Computed values

| compound | symmetry | case | theory | result |
|---|---|---|---|---|
| Si2CGe | R3m | N_C center (site 2 of 2), 1 out of 8 | PET-MAD-S 1.6 (machine-learned potential) | substitutional energy 0.15 eV |
| (110) Ru2FePb surface | Fm-3m | 11.0 Å thick | DFT (PBE) | work function φ 4.39 eV |
| (100) CsMoFeP2 surface | I-4m2 | 3.9 Å thick | PET-OMat-S (machine-learned potential) | E_surf 0.89 J/m2 |
| Al2SbBi | Pm | neutral Sb-on-Al antisite (site 6 of 6), 24-atom cell | DFT (PBEsol) | average outward displacement of the defect's nearest neighbors 0.239 Å; largest host-atom relaxation distance 0.330 Å |